rhombohedral Ca2NI (space group R-3m, No. 166), (11-20) facet, 7.5 Å thick layer by DFT (PBEsol) => specific surface energy 0.6 J m⁻²
InGaAl2P4 (space group R3m), (11-20) surface, 7.9 Å film by DFT (PBEsol) => specific surface energy 0.8 J m⁻²